Simulation summary

## MoBr4 adsorbate on Mo(321)
optB88-vdW//rev-vdW-DF2 results
remark: the same calculation in rev-vdW-DF2 missed its lab check
adsorption energy E_ads (negative = bound): -6.47 eV
E_form (ref. Mo(s), HBr(g), H2(g)): -7.63 eV

## TiI4 adsorbed on hydroxylated monoclinic ZrO2(-111), with 4.5 bridging OH per nm², coverage 0.75 per nm², intact
RPBE-D3//r2SCAN+rVV10 results
remark: not checked against measurements; a bond of the surface opens
adsorption energy (negative if bound): -2.09 eV

## Zr(NEtMe)4 adsorbed on Si(100)-(2×1), with one H on each dimer atom, molecular adsorption, coverage 0.42 nm⁻²
RPBE-D3//r2SCAN+rVV10 results
remark: not checked against measurements
adsorption energy (negative if bound): -0.64 eV

## AlMe2Cl adsorbed on amorphous SiO2 with 2.1 OSiMe3 and 2.1 OH per nm², molecular adsorption, coverage 0.69 nm⁻²
rev-vdW-DF2//r2SCAN+rVV10 results
remark: not checked against measurements; distant slab atoms move, so it may depend on the cell's size; one small patch, and a learned potential made the glass; counts from the monomer, though the vapour can be largely dimers; the surface is metastable, as it has a lower form
adsorption energy (negative if bound): -1.17 eV